At the r²SCAN+U+rVV10 level, MnNa₂I₂Br₂ (Cmmm, no. 65) shows a net spin moment of 0.0 Bohr magnetons per atom.
According to r²SCAN, Zn₃Sc₂Y (P4/mmm, no. 123) has a ρλ figure of merit along the worst transport axis of 14.6 ×10⁻¹⁶ Ω m².
According to r²SCAN, Sr₆PN₂F₃ (C2/m, no. 12) has an E_f of -2.1 eV atom⁻¹.
According to r²SCAN+rVV10, PuAc₂Rb₃S₆ (C2/m, no. 12) has an electron effective mass along the b axis of 17 m_0.
According to r²SCAN, Gd₃Al₅O₁₂ (GAG) (Ia-3d, no. 230) has an occupation n_2p per O atom of 5.1 and a barycentre of the filled part of the O 2p band referenced to the valence band edge Ev of -1.97 eV.
At the r²SCAN level, Zr₃Sr₄O₁₀ (Pbca, no. 61) shows a ratio of bulk to shear moduli (K/G) of 1.97, a compressional wave velocity of 6.76 km/s, a sound velocity vT (shear mode) of 3.72 km/s, a mean sound velocity vm of 4.15 km/s, a TD of 506 K and a κph,min of 1.3 W/(m K).
According to r²SCAN+U, Mn₇O₁₂ (Im-3, no. 204) has a compression modulus of 207 GPa.
At the r²SCAN level, UCoS₃ (Pnma, no. 62) shows a net spin moment of 0.6 Bohr magnetons per atom.